Simulation summary

tetragonal CuTi₂Sb₃ [P-4m2], Ge dopant on a Sb site (Ge_Sb) (5-fold site), 1 in 12 by HSE06 hybrid DFT → near-Fermi-level density of states (DOS, window half-width ≈ 0.4 eV) 0.455 states/eV per atom
tetragonal VRh₆Ga [P4/mmm], neutral missing Rh atom (Va_Rh) (next to 8 Rh and 4 V), 32-atom cell by DFT (PBEsol) → near-Fermi-level density of states (DOS, window half-width ≈ 0.4 eV) 0.941 states/eV per atom